Computed values

Calculations on Ru2Ge (Immm) with OFR2 yield a ΔEf of 0.09 eV atom⁻¹. Calculations on MgHgSn2P4 (I-4) with SCAN yield a calculated band gap of 0.79 eV. Calculations on TiCuB (P-3m1) with MACE-MPA-0 (machine-learned potential) yield a ΔEf of -0.46 eV atom⁻¹. With PET-OMAD-S (machine-learned potential), we obtain for Zn3STe2 (Imm2) a bulk modulus K of 55 GPa. With DD-r²SCANH, we obtain for Ca6ZrSe8 (Fm-3m) (-1.5% biaxial strain in the (001) plane) a calculated band gap of 3.09 eV. With DFT (LDA), we obtain for B4NP3 (P3m1) an orientationally averaged effective hole mass (harmonic average) of 0.357 m0. Calculations on double perovskite Cs2NaInBr6 with DD-r²SCANH yield a calculated band gap of 4.64 eV. With DFT (r2SCAN), we obtain for InGa3N4 (Pmm2) (at a pressure of 4 GPa) a mean atomic volume of 12.1 A^3/atom.